DFT results

According to LDA, Al3 N8 Ta3 (P-6) (at a pressure of 15 GPa) has a unit-cell parameter a of 7.928 Å, a unit cell dimension c of 3.190 Å, a theoretical density of 7.038 g/cc, a nearest-neighbor distance averaged over all atoms of 1.825 Å and an average distance from the Ta site to its 4 nearest neighbors of 1.889 Å.